Computed values

Formula & Space group & Case & Theory & Result \\
\hline
Ga$_{4}$BeNiNa$_{2}$As$_{3}$ & R3m & spin-orbit: if heavy & r²SCAN & phonon-limited resistivity at 300 K along the best direction in r2SCAN, with any correction for spin-orbit coupling 18.84 μΩ cm; ratio of the highest to the lowest resistivity by direction in r2SCAN, with any correction for spin-orbit coupling 636.75; phonon-limited resistivity at 77 K by Ziman's formula in r2SCAN, with any correction for spin-orbit coupling 4.38 μΩ cm; rise of the phonon-limited resistivity with temperature at 300 K in r2SCAN, with any correction for spin-orbit coupling 0.364 % per K; Drude lifetime of the electrons at 300 K in r2SCAN, with any correction for spin-orbit coupling 19.7 fs; plasma energy in r2SCAN, with any correction for spin-orbit coupling 2.97 eV \\
Ti3BeB5 & P-62m & spin-orbit: if heavy & r²SCAN & phonon-limited resistivity at 300 K along the best direction in r2SCAN, with any correction for spin-orbit coupling 6.92 μΩ cm; ratio of the highest to the lowest resistivity by direction in r2SCAN, with any correction for spin-orbit coupling 1.61; phonon-limited resistivity at 77 K by Ziman's formula in r2SCAN, with any correction for spin-orbit coupling 0.23 μΩ cm; rise of the phonon-limited resistivity with temperature at 300 K 0.533 % per K; Drude lifetime of the electrons at 300 K in r2SCAN, with any correction for spin-orbit coupling 29.8 fs; plasma energy in r2SCAN, with any correction for spin-orbit coupling 4.56 eV \\
D023 MgAg3 & I4/mmm & spin-orbit: if heavy & r²SCAN & phonon-limited resistivity at 300 K along the best direction in r2SCAN, with any correction for spin-orbit coupling 3.09 μΩ cm; ratio of the highest to the lowest resistivity by direction in r2SCAN, with any correction for spin-orbit coupling 1.74; phonon-limited resistivity at 77 K by Ziman's formula in r2SCAN, with any correction for spin-orbit coupling 0.68 μΩ cm; rise of the phonon-limited resistivity with temperature at 300 K in r2SCAN, with any correction for spin-orbit coupling 0.351 % per K; Drude lifetime of the electrons at 300 K 23.7 fs; plasma energy in r2SCAN 7.57 eV \\
Ni$_{3}$CoSi$_{8}$ & C2/m & spin-orbit: if heavy & r²SCAN & phonon-limited resistivity at 300 K along the best direction in r2SCAN, with any correction for spin-orbit coupling 6.50 μΩ cm; ratio of the highest to the lowest resistivity by direction in r2SCAN, with any correction for spin-orbit coupling 1.09; phonon-limited resistivity at 77 K by Ziman's formula in r2SCAN, with any correction for spin-orbit coupling 0.64 μΩ cm; rise of the phonon-limited resistivity with temperature at 300 K in r2SCAN, with any correction for spin-orbit coupling 0.419 % per K; Drude lifetime of the electrons at 300 K 32.4 fs; plasma energy in r2SCAN 4.74 eV \\
Be$_{3}$Ni$_{2}$Co & P-3m1 & spin-orbit: if heavy & r²SCAN & phonon-limited resistivity at 300 K along the best direction in r2SCAN, with any correction for spin-orbit coupling 3.79 μΩ cm; ratio of the highest to the lowest resistivity by direction in r2SCAN, with any correction for spin-orbit coupling 1.82; phonon-limited resistivity at 77 K by Ziman's formula in r2SCAN, with any correction for spin-orbit coupling 0.32 μΩ cm; rise of the phonon-limited resistivity with temperature at 300 K in r2SCAN, with any correction for spin-orbit coupling 0.451 % per K; Drude lifetime of the electrons at 300 K in r2SCAN, with any correction for spin-orbit coupling 48.6 fs; plasma energy in r2SCAN, with any correction for spin-orbit coupling 4.75 eV \\
Co$_{2}$YSi$_{2}$ & I4/mmm & spin-orbit: if heavy & r²SCAN & phonon-limited resistivity at 300 K along the best direction in r2SCAN, with any correction for spin-orbit coupling 7.93 μΩ cm; ratio of the highest to the lowest resistivity by direction in r2SCAN, with any correction for spin-orbit coupling 2.08; phonon-limited resistivity at 77 K by Ziman's formula in r2SCAN, with any correction for spin-orbit coupling 1.20 μΩ cm; rise of the phonon-limited resistivity with temperature at 300 K in r2SCAN, with any correction for spin-orbit coupling 0.404 % per K; Drude lifetime of the electrons at 300 K in r2SCAN, with any correction for spin-orbit coupling 24.1 fs; plasma energy in r2SCAN, with any correction for spin-orbit coupling 4.09 eV \\
Be$_{5}$Ti$_{4}$Si$_{3}$ & Pmn2$_{1}$ & - & r²SCAN & phonon-limited resistivity at 300 K along the best direction in r2SCAN, with any correction for spin-orbit coupling 15.82 μΩ cm \\
Ru$_{2}$Si & Pnma & - & r²SCAN & phonon-limited resistivity at 300 K along the best direction in r2SCAN, with any correction for spin-orbit coupling 26.26 μΩ cm \\
Zr$_{2}$As$_{3}$Se & P4mm & spin-orbit: if heavy & r²SCAN & phonon-limited resistivity at 300 K along the best direction in r2SCAN, with any correction for spin-orbit coupling 14.44 μΩ cm; ratio of the highest to the lowest resistivity by direction in r2SCAN, with any correction for spin-orbit coupling 16.54; phonon-limited resistivity at 77 K by Ziman's formula in r2SCAN, with any correction for spin-orbit coupling 3.09 μΩ cm; rise of the phonon-limited resistivity with temperature at 300 K in r2SCAN, with any correction for spin-orbit coupling 0.364 % per K; Drude lifetime of the electrons at 300 K in r2SCAN, with any correction for spin-orbit coupling 10.1 fs; plasma energy in r2SCAN, with any correction for spin-orbit coupling 4.81 eV \\
NbYB$_{4}$ & Pmmm & - & r²SCAN & phonon-limited resistivity at 300 K along the best direction in r2SCAN, with any correction for spin-orbit coupling 13.96 μΩ cm \\
LiTi5C4O2 & P-3m1 & spin-orbit: if heavy & r²SCAN & phonon-limited resistivity at 300 K along the best direction in r2SCAN, with any correction for spin-orbit coupling 10.41 μΩ cm; ratio of the highest to the lowest resistivity by direction in r2SCAN, with any correction for spin-orbit coupling 84.76; phonon-limited resistivity at 77 K by Ziman's formula in r2SCAN, with any correction for spin-orbit coupling 0.63 μΩ cm; rise of the phonon-limited resistivity with temperature at 300 K 0.529 % per K; Drude lifetime of the electrons at 300 K in r2SCAN, with any correction for spin-orbit coupling 30.6 fs; plasma energy in r2SCAN, with any correction for spin-orbit coupling 3.21 eV \\
Cu$_{4}$Pd$_{4}$Ba$_{5}$ & Immm & - & r²SCAN & phonon-limited resistivity at 300 K along the best direction in r2SCAN, with any correction for spin-orbit coupling 19.12 μΩ cm \\